First-principles data

Li2BF5 (I41/amd, #141); r2SCAN; lattice parameter a 5.171 Å; unit-cell parameter c 11.84 Å; ρ_calc 2.511 g/cm³; nearest-neighbor distance averaged over all atoms 1.611 Å; average distance from Li to its 6 nearest neighbors 2.021 Å
InAl3PSb3 (R3m, #160); r2SCAN; ρ_calc 4.349 g/cm³; nearest-neighbor distance averaged over all atoms 2.548 Å; lattice parameter a 8.601 Å; unit-cell parameter c 10.59 Å; average distance from Al to its 4 nearest neighbors 2.610 Å
HfFe5 (F-43m), at 7.5 GPa; PBEsol; wavenumber of the lowest-lying optical phonon at the Brillouin zone centre (negative if imaginary) 177.1 1/cm
Ta2TiFe3Co3Si3 (Imm2); PBEsol; DOS within ~0.4 eV of EF 0.466 states/eV per atom; spin polarization near EF 62.64 %; VRH shear modulus G 83.98 GPa; VRH Young's modulus 226.3 GPa; Γ-point frequency of the computational cell's topmost phonon branch 345.0 1/cm; largest on-site spin moment 0.934 μ_B